Simulation summary

At the r²SCAN level, Ac3Os (space group R-3c, no. 167) (wavelength: 633, thickness: 10) shows a lowest of the three principal plasma energies of 2.25 eV, an intermediate-to-maximum principal plasma frequency ratio of 0.82, a reflectance at 633 nm of 51 %, a localized surface plasmon resonance quality factor −ε_1/ε_2 at 633 nm of 0.00, a color coordinate L* of 78 and a CIE a* of -2.

At the LDA level, MoS2 (space group P63/mmc) shows a net spin moment of 0.00 μB per atom.

At the r²SCAN level, Co4N (space group Pm-3m) shows a heat of formation of 0.09 eV per atom.

At the HSE06 level, ZnSb2 (space group C2/c) shows a calculated band-gap energy of 0.35 eV.